Computed values

K₂UI₅ (Pnma, #62) was studied in r2SCAN+U, where its mean Bader basin volume (K) equals 23.4 Å³, its mean Bader basin volume (U) equals 24.5 Å³ and its mean Bader basin volume (I) equals 51.7 Å³.
C7H11N3O3 (P-1) was studied in r2SCAN+rVV10, where its mean Bader basin volume (C) equals 8.2 Å³, its mean Bader basin volume (H) equals 5.8 Å³, its mean Bader basin volume (O) equals 15.9 Å³ and its mean Bader basin volume (N) equals 11.5 Å³.
Within r2SCAN, Mg6GaSn5 (P2/m) is found to have a mean Bader basin volume (Mg) of 7.7 Å³, a mean Bader basin volume (Ga) of 31.6 Å³ and a mean Bader basin volume (Sn) of 38.9 Å³.
Ca₂Ni₃Si₂ (C2/m, #12) was studied in r2SCAN, where its mean Bader basin volume (Ca) equals 14.1 Å³, its mean Bader basin volume (Ni) equals 17.5 Å³ and its mean Bader basin volume (Si) equals 18.8 Å³.